Compound, Symmetry, Case, Method, Remark, Result
hexagonal Al3VZr2, P6_3/mmc, -, DFT (r2SCAN), -, density 4.86 g/cm³; energy above competing phases 22 meV/atom; cohesive energy 4.98 eV/atom; states at Fermi level 0.21 per eV per atom
hexagonal PdMgDy, P-62m, -, RPBE, −2.82 eV on another face, adsorption energy of O by RPBE -3.12 eV
cubic Sn12Au4Ba, Im-3, -, DFT (r2SCAN), -, shear modulus 27 GPa; Young's modulus 72 GPa
Nd4TiSn3O14, R-3m, (10-14) surface, DFT (r2SCAN), -, surface energy 1.41 J/m²
Sr3La4O9, Cc, -, DD-RSH-CAM with spin-orbit coupling, -, computed excess of the least direct gap over the band gap by DD-RSH-CAM 0.02 eV
tetragonal SnGeS4, I-4, -, DFT (r2SCAN), -, computed band gap 2.59 eV
monoclinic Al2BeSiN4, Pc, (110) facet, r2SCAN+rVV10, may be polar, surface energy 2.60 J/m²
tetragonal Ga5PdTm, P4/mmm, (112) facet, DFT (r2SCAN), "on (112), nearest to Ga and Tm", barrier to splitting adsorbed H2S in r2SCAN 0.35 eV; transition-state energy for splitting H2S in r2SCAN -0.279 eV